Calculated properties

We ran r2SCAN meta-GGA on intermetallic SrMg$_2$ZnGa [I4mm] and found that its bulk modulus is 42 GPa.